{"compound": "amorphous In55Zn45 oxide", "method": "r2SCAN+rVV10", "remark": "a learned potential made the glass; this method failed its lab check; its conductivities tend to be low", "Allen-Feldman thermal conductivity (600 K) [W/(m K)]": 0.878}
{"compound": "amorphous Fe61B34Cr5", "method": "r²SCAN", "remark": "a learned potential made the glass", "density [g/cm³]": 6.986, "mean coordination": 11.825, "mean bond length [Å]": 2.388, "formation energy [eV/atom]": -0.015}